Simulation summary

formula, symmetry, system, functional, remark, result
Ba3In2Ge4, C2/m, -, r2SCAN-L, doubtful: it includes the strain energy of another functional's geometry, enthalpy of formation -0.6 eV per atom
indium gallium phosphide InGa3P4, Amm2, "Zn-for-In substitution (Zn(In)), 1/4 substitution", DFT (r2SCAN), -, lattice parameter a 3.892 Å; b-axis lattice constant 7.833 Å; c-axis length 11.12 Å; ⟨d⟩ from the doped site to its 4 NNs 2.339 Å; change in average atomic volume -1.877 %
intermetallic CaMg2Rh, Pnma, "neutral Rh vacancy defect (Vac(Rh)), 32-atom cell, chemical potentials of the pure elements", hybrid DFT (HSE06), doubtful: it includes the strain energy of another functional's geometry, formation enthalpy 1.9 eV
CoPtGe4, R-3m, "(11-20) surface, 8.1 Å film", PET-OMat-S (machine-learned potential), -, specific surface energy 0.9 J m-2